Task: estimate the r2SCAN+rVV10 result for As2MnS4 [C2/m, #12].
Answer: E_f -0.41 eV/atom

Q: What does PBEsol with the coupling to phonons give for BaCd4Ge2 [P42/mnm, #136]?
A: The Sommerfeld coefficient is 10.91 mJ/(mol K²).

Q: What does r2SCAN, with independent particles give for Ge2Li6Zn [C2/m, #12]?
A: The film k at 248 nm is 2.34 and the thin-film refractive index (n) at λ = 248 nm is 1.27.

Q: What does r2SCAN+rVV10 give for As2Ce3Sb [Immm, #71]?
A: The volumetric mass density is 6.46 g/cm^3, the decomposition energy ΔEd (compound minus competing phases) is 27 meV per atom, the cohesive energy Ec is 5.23 eV/atom and the N(EF) is 0.75 per eV per atom.

Q: What does r2SCAN+rVV10 give for B2AsP [I-42d]?
A: The volumetric mass density is 4.21 g/cm^3, the decomposition energy ΔEd (compound minus competing phases) is 9 meV per atom and the cohesive energy Ec is 5.11 eV/atom.

Task: estimate the r2SCAN result for spinel mercury indium sulfide.
Answer: volumetric mass density 5.67 g/cm^3, decomposition energy ΔEd (compound minus competing phases) -27 meV per atom and cohesive energy Ec 3.07 eV/atom
In experiments on it, the density is 5.79 g/cm³ (spinel).

Q: What does r2SCAN+rVV10 give for Au2BiCa3 (301) [Pnma, #62]?
A: The surface energy σ is 0.75 J m⁻².

Q: What does HSE06 give for chalcopyrite copper aluminum telluride?
A: The calculated energy gap is 2.26 eV.
Experimentally, it has a band gap of 2.06 eV (approximate).